DFT results

BLYP gives Ir3Au2 [R-3m] a density of states N(E) averaged over approximately E<sub>F</sub> ± 0.2 eV of 1.040 states/eV per atom.
r2SCAN+D3(BJ) gives LaFI2 [R3m] a hole effective mass (harmonic mean over directions) of 0.760 m0.
OFR2 gives CuGeSiP3 [Cm] a density of states N(E) averaged over approximately E<sub>F</sub> ± 0.4 eV of 0.196 states/eV per atom.
HSE06 hybrid DFT predicts that CsLiCdF6 [P-31c] has a calculated band gap of 0.0 eV.
rSCAN predicts that elpasolite Cs2NaYBr6 [Fm-3m] (+1.6% biaxial strain in the (001) plane) has a ΔE vs. the undeformed cell of 2.028 meV per atom and an average in-plane normal stress (+ tensile, − compressive) of 0.588 GPa.
r2SCAN+D3(BJ) predicts that monoclinic C<sub>8</sub>H<sub>10</sub> [No. 14] has a calculated lowest direct bandgap of 4.545 eV.
r2SCAN50 predicts that rhombohedral Al<sub>3</sub>VO<sub>7</sub> [No. 160] has a calculated lowest direct bandgap of 8.533 eV.
HSE06 hybrid DFT gives tetragonal BaAgPTe<sub>4</sub> [No. 82] a reflectance (589 nm) of 21.42 %, a n at 589 nm of 2.537, an extinction coefficient at 589 nm of 0.635, a n at 193 nm of 1.713 and an extinction coefficient at 193 nm of 1.415.